Computed values

Crystal; Space group; Case; Theory; Remark; Result
CdZn3S4; Pmn21; (100) surface, 9.6 Å film; hybrid DFT (HSE06); -; IP 6.73 eV
Mg5Bi; -; film, in (10-10) orientation,, film thickness ca. 8 Å, Miller–Bravais indices {11-20} in the hexagonal parent, In substitution at the outermost Mg positions; HSEsol; -; computed band-gap energy 0.00 eV
Mg25Sn2Te27; Imm2, #44; intermediate pair; PBEsol0; doubtful: the step to a band edge, which was taken from another method's bands, may not hold here; "computed maximum gap around the Fermi energy 2.375 eV; computed HOMO-LUMO energy gap ΔE_HL 2.375 eV"
β-nickel monoaluminide; -; vanadium-on-nickel substitution, substituted fraction x = 1/16; PBEsol+DMFT; -; "maximum long-time d-shell magnetic moment in the paramagnetic phase 1.905 Bohr magnetons; largest unscreened (instantaneous) d-shell local moment 2.582 Bohr magnetons"
B19 TiAu; Pmma, #51; (100) surface plane, 18.4 Å thin film; hybrid DFT (HSE06); -; total magnetic moment per atom 0.72 μB per atom
ScHfPt6; P4/mmm, #123; neutral H_i defect, pure-element reservoirs, 32-atom supercell; hybrid DFT (HSE06); doubtful: it includes the strain energy of another functional's geometry; E_f 0.33 eV
Au3Ag4; Immm; (010) surface, 4.1 Å film; DFT (PBEsol); -; E_surf 1.18 J m⁻²
Sr2TiRuO6; Fm-3m, #225; Al_Ru defect, substituted fraction x = 1/4; DFT (PBEsol); doubtful; density of states N(E) averaged over approximately E_F ± 0.4 eV 0.232 states/eV per atom
Fe2Co; P-6m2; (11-20) surface, 4.9 Å film; HSEsol; -; "density of states N(E) averaged over approximately E_F ± 0.2 eV 0.226 states/eV per atom; spin polarization near E_F -25.61 %; highest spin moment of any atom 3.299 Bohr magnetons"
Mg2IrSi2; P4/mbm, #127; -; DFT (LDA); -; density of states N(E) averaged over approximately E_F ± 0.4 eV 0.179 states/eV per atom
Hf4TaN4; I4/m, #87; -; SCAN+rVV10; -; computed band-gap energy 0.00 eV
Sc4Au3Ge; R-3m; -; DFT (LDA); doubtful: it includes the strain energy of another functional's geometry; heat of formation -0.85 eV per atom